ZrTi$_{2}$N$_{3}$ in Immm, No. 71, (0 1 0) facet, 4.4 Å slab by r²SCAN => E$_{vac}$ − E$_{F}$ 2.53 eV